formula & system & theory & remark & result \\
\hline
otherwise H-covered Si(001)-2×1 & band of the Ge-C stretch of CH3 bonded to Ge (mixed with the motion of the slab's own bonds; one mode per cell) at the reacting site after the step SiH3CH3(g) → SiH3* + CH3* (at the two atoms of one dimer (bare Ge and bare Ge)), 2.4 nm² cell & r²SCAN+rVV10 & the product may have lower forms & harmonic wavenumber 568 cm-1; harmonic wavenumber with D in place of H 522 cm-1 \\
amorphous SiO2 with 4.1 OH per nm² & band of the antisymmetric C-H stretch of CH3 bonded to N (the lower in wavenumber of 2 such; 3 modes per cell) at the reacting site before the step O-H* + O-Hf(NEtMe)3* → (O)2Hf(NEtMe)2* + HNEtMe (earlier: Hf(NEtMe)4 binds at O-H and loses NEtMe as HNEtMe), 1.5 nm² cell & PBEsol & such values missed their lab check in r2SCAN+rVV10; one small patch, and a learned potential made the glass & harmonic wavenumber (intensity-weighted mean) 2933 cm-1 \\